Simulation summary

According to r2SCAN+D3(BJ), Nb$_{3}$WS$_{3}$Se$_{4}$Te (space group Cm) has a mean bond length at the W site for 6-fold coordination of 2.581 angstrom and a mean bond length at the Nb site for 6-fold coordination of 2.550 angstrom.
At the PBE+D3(BJ) level, ordered TiW$_{0.5}$Mo$_{0.5}$Se$_{2}$Te$_{1.5}$S$_{0.5}$ (space group Pm) shows a mean bond length at the W site for 6-fold coordination of 2.634 angstrom and a mean bond length at the Ti site for 6-fold coordination of 2.623 angstrom.